DFT results

compound, case, method, remark, mean bond length in cation plane 7 from the P+ surface [Å], mean bond length in cation plane 8 from the P+ surface [Å], mean bond length in cation plane 9 from the P+ surface [Å], mean bond length in cation plane 10 from the P+ surface [Å]
isolated AlN(0001) slab of 10 cation planes built from the P6_3mc wurtzite phase, "2×2 in-plane supercell, A = 33 Å², 3 OH⁻ added to the positive termination and an equal number of H⁺ to the negative one", r²SCAN+rVV10, not checked against measurements, 1.890, 1.890, 1.890, 1.876